r2SCAN+rVV10 gives Pb3Si5C6Ge2 (space group P3m1, #156) (using the Sn3Si5C6Ge2 cell parameters) a ⟨dNN⟩ of 2.020 Å and an avg. 1NN shell distance (Pb site) of 2.180 Å.
r2SCAN gives CuO (space group P42/mmc) (+1.5% shear strain between [001] and [100]) a ⟨dNN⟩ of 1.935 Å, a minimum first-shell coordination distance d_min of O of 1.935 Å and a first-shell O bond distance (max.) of 1.938 Å.